Simulation summary

Crystal	Space group	Functional	Formation energy [eV/atom]
Mo7Ta	Immm, no. 71	r2SCAN meta-GGA	-0.07